First-principles data

crystal; functional; remark; thermodynamic threshold (T = 0 K) [eV]
the gas-phase dissociative electron attachment e⁻ + ZnCl(OSiH3) → Zn(OSiH3) + Cl⁻; r2SCAN-D4//ωB97X-D3(BJ); not checked against measurements; 0.85